Calculated properties

Crystal	Symmetry	Case	experiment	Functional	Remark	Calculated band gap [eV]
C4H6N2O4	P-1	at 1 GPa	-	LC-ωPBE	-	10.4
PtSCl<sub>2</sub>	P-1	(100) biaxial strain, ε = +1.2%	-	vdW-DF-C09	-	1.3
CoBi<sub>2</sub>O<sub>6</sub>	P-31m	-	-	WC	-	0.0
La4NiPdN4	Cmmm	+1.2% biaxial strain in the (001) plane	-	HSE06 hybrid DFT	-	0.0
α-NiMoO<sub>4</sub>	C2/m	+2.4% biaxial (001) strain at constant perpendicular cell length	unstrained NiMoO4 (C2/m): optical gap 2.81 eV (powder, UV-Vis diffuse reflectance)	HSE06 hybrid DFT	-	4.3
anatase-type SnO<sub>2</sub>	-	-	SnO2 (phase not stated): band gap 3.6 eV (macroscopic bulk)	HSE06 hybrid DFT	-	3.5
ZrWS<sub>3</sub>Se	Pm	uniaxially strained by +4.5% along [001]	-	HSE06 hybrid DFT	-	0.0
V<sub>2</sub>Se	P4/nmm	uniaxially strained by +1.6% along [001]	-	PBEsol+DMFT	-	0.0
YInCl<sub>6</sub>	C2/m	-	-	HSE06+D3(BJ)	-	5.1
cubic Mn3Ga	Fm-3m	at 1.5 GPa	Mn3Ga (tetragonal DO22, I4/mmm) at ambient pressure: band gap 0 eV (a metal, no gap)	HSE06 hybrid DFT	-	0.0
TaNb<sub>6</sub>WC<sub>4</sub>	P3m1	-	-	HSE06 hybrid DFT	-	0.0
Zr4NiPd3P4	Fmm2	-	-	PBEsol+DMFT	-	0.0
Ta2Se3	P21/m	+0.5% uniaxial strain along [100]	-	HSE06 hybrid DFT	-	0.0
HfPtS<sub>3</sub>Te	P3m1	in the TiPtS<sub>3</sub>Te lattice	-	HSEsol	-	0.4
C<sub>8</sub>H<sub>32</sub>B<sub>6</sub>CrO<sub>2</sub>	P2<sub>1</sub>/c	at p = 6 GPa	-	HSE06 hybrid DFT	not the ground state; doubtful: the run may have ended in a false, metastable or unconverged electronic or spin state	3.4
Au2GaAsSe4	I-4	-	-	HSE12s	-	0.9